DFT results

compound; space group; system; observed; theory; remark; result
Mo3SSe5; Cm, monoclinic; +1.5% biaxial strain in the (001) plane, other dimensions held; -; rev-vdW-DF2; -; "hole conductivity effective mass (directional harmonic mean) 0.960 m_0; E_strain 3.119 meV per atom; average in-plane stress (σ_xx + σ_yy)/2 (tensile > 0) 1.768 GPa"
Sr4PbSnS6; C2/m; -; -; EV93; doubtful; hole conductivity effective mass (directional harmonic mean) 0.487 m_0
ScTlS2O8; P-3m1; -; -; DFT (PBEsol); doubtful; hole conductivity effective mass (directional harmonic mean) 2.963 m_0
C4H6N2S4; P-1; at 1 GPa; -; rVV10; doubtful; hole conductivity effective mass (directional harmonic mean) 4.378 m_0
Al4SiC4; P63mc; -1% biaxial strain in the (0001) plane; -; r2SCAN meta-GGA; -; "hole conductivity effective mass (directional harmonic mean) 1.048 m_0; E_strain 3.570 meV per atom; average in-plane stress (σ_xx + σ_yy)/2 (tensile > 0) -5.150 GPa"
C18H14O2Se2; P-1, triclinic; +1.5% biaxial strain in the (010) plane; -; rVV10; -; hole conductivity effective mass (directional harmonic mean) 1.700 m_0
C10H6Ga2F4N4; C2/m, monoclinic; +3% uniaxial strain along [001]; -; HISS; doubtful; hole conductivity effective mass (directional harmonic mean) 2.838 m_0
wolframite InTaO4; P2/c; -; -; DFT (PBEsol); -; "hole conductivity effective mass (directional harmonic mean) 1.980 m_0; Hill shear modulus 71.50 GPa; VRH Young's modulus 189.6 GPa; ν_H 0.326; longitudinal sound velocity v_l (polycrystalline) 5.799 km s⁻¹"
Ca3CdO4; Pmmm; -; -; EV93; doubtful; hole conductivity effective mass (directional harmonic mean) 1.141 m_0
indium yttrium aluminum nitride InYAl2N4; P3m1, trigonal; -; -; AK13; -; hole conductivity effective mass (directional harmonic mean) 0.651 m_0
Li5PSe; P4/mmm, tetragonal; on the lattice of Li5PS; -; DFT (PBEsol); -; hole conductivity effective mass (directional harmonic mean) 0.441 m_0
SbB3N4; Cm, monoclinic; on the lattice of AlB3N4; -; r2SCAN+rVV10; -; hole conductivity effective mass (directional harmonic mean) 1.012 m_0
AlGa3P2SbAs; P1, triclinic; at 1 GPa; -; DFT (PBEsol); doubtful: the gap is so narrow that the bands may be inverted; hole conductivity effective mass (directional harmonic mean) 0.143 m_0
magnesium bismuth telluride MgBi2Te4; R-3m, rhombohedral; -; -; optPBE-vdW; -; "hole conductivity effective mass (directional harmonic mean) 0.331 m_0; Hill shear modulus 16.54 GPa; VRH Young's modulus 41.39 GPa; stiffness matrix element C11 61.70 GPa; stiffness matrix element C12 20.48 GPa"
molybdenum selenide MoSe2; P-6m2, hexagonal; at 1 GPa; MoSe2 (phase not stated): hole mass = 0.67 m_e (monolayer, spin-resolved, lighter of two spin-split valence bands); r2SCAN+D3(BJ); -; hole conductivity effective mass (directional harmonic mean) 0.965 m_0
LaPbO2Br; I4mm; -; -; r2SCAN meta-GGA; -; "hole conductivity effective mass (directional harmonic mean) 2.494 m_0; Hill shear modulus 21.86 GPa; VRH Young's modulus 53.91 GPa; stiffness matrix element C11 101.2 GPa; stiffness matrix element C12 43.10 GPa"